Calculated properties

HSE06 predicts that SrVO3 (0 1 0) (P2_1/m) (5.9-Å-thick slab) has a mean distance to the nearest neighbour of 1.888 Å, a distance between the film's outermost nuclei of 4.473 Å and a shortest distance between two atoms of 1.688 Å.
r²SCAN predicts that the (10-10) surface of Hf3PtAl3Ge2 (P-62m) (11.7 Å film) has a mean distance to the nearest neighbour of 2.629 Å, a distance between the film's outermost nuclei of 10.14 Å and a shortest distance between two atoms of 2.500 Å.
HSE06 gives Lu2TiO5 (0 0 1) (Cmcm) (10.3-Å-thick slab) a mean distance to the nearest neighbour of 1.995 Å, a distance between the film's outermost nuclei of 8.556 Å and a shortest distance between two atoms of 1.768 Å.
GGA-PBEsol gives Ge2STe (11-20) (R3m) (4.0-Å-thick slab) a mean distance to the nearest neighbour of 2.519 Å, a distance between the film's outermost nuclei of 2.237 Å and a shortest distance between two atoms of 2.431 Å.
GGA-PBEsol gives AgTeSe4 (1 1 0) (P2/c) (4.0-Å-thick slab) a mean distance to the nearest neighbour of 2.450 Å, a distance between the film's outermost nuclei of 1.827 Å and a shortest distance between two atoms of 2.336 Å.
r²SCAN gives Y2SiSe (10-10) (R-3m) (3.5-Å-thick slab) a mean distance to the nearest neighbour of 2.763 Å, a distance between the film's outermost nuclei of 5.500 Å and a shortest distance between two atoms of 2.673 Å.
r²SCAN gives the (110) surface of BaYAg2 (P4/mmm) (5.3 Å film) a mean distance to the nearest neighbour of 3.031 Å, a distance between the film's outermost nuclei of 3.229 Å and a shortest distance between two atoms of 2.847 Å.
r2SCAN+rVV10 predicts that a sheet of ZrReSe4 (C2/m) (number of layers: 2) has a mean distance to the nearest neighbour of 2.550 Å, a height between the outermost atoms of 10.14 Å and a mean spacing of the layers of 6.407 Å.
r2SCAN+D3(BJ) gives a sheet of ZrV2SnSe8 (C2) (number of layers: 2) a mean distance to the nearest neighbour of 2.495 Å, a height between the outermost atoms of 9.255 Å and a mean spacing of the layers of 6.074 Å.
r²SCAN predicts that Ti4AgAl5 (1 1 0) (P4/mmm) (4.0-Å-thick slab) has a mean distance to the nearest neighbour of 2.677 Å, a distance between the film's outermost nuclei of 2.821 Å and a shortest distance between two atoms of 2.628 Å.
GGA-PBEsol predicts that FePt (1 0 0) (C2/m) (13.0-Å-thick slab) has a mean distance to the nearest neighbour of 2.576 Å, a distance between the film's outermost nuclei of 10.86 Å and a shortest distance between two atoms of 2.550 Å.
GGA-PBEsol gives RuFe2Al3 (1 1 0) (P4/mmm) (4.1-Å-thick slab) a mean distance to the nearest neighbour of 2.496 Å, a distance between the film's outermost nuclei of 2.820 Å and a shortest distance between two atoms of 2.486 Å.